r²SCAN+rVV10 gives a gain peak (mostly the antisymmetric C-H stretch of CH3 bonded to O) in the infrared difference spectrum (after less before, reacting groups only, field normal to the surface, 20 cm-1 line width) of the step O-H* + SiMe3(OMe) → O-SiMe2(OMe)* + CH4 on OH-terminated amorphous SiO2 (4.1 OH nm⁻²) (simulation cell of 1.5 nm²) (remark: such values missed their lab check in r2SCAN+rVV10; one small patch, and a learned potential made the glass; the product may have lower forms) a band position (harmonic approximation) of 3094 cm^-1.